First-principles data

Compound; Theory; Remark; Result
Ag(100) on top of NdOBr(001); r²SCAN+rVV10 with HSE06 band edges; "this method failed a lab check: a barrier's change between two metals on one substrate; 4f levels left out"; "Schottky barrier Φn 1.44 eV; Schottky barrier Φp 4.05 eV"
MgCl2(0001)/HfS3(001) junction; r²SCAN+rVV10; -; "interface separation energy 0.213 J m-2; minimum interfacial distance 3.48 Å; interface dipole potential 0.00894 eV"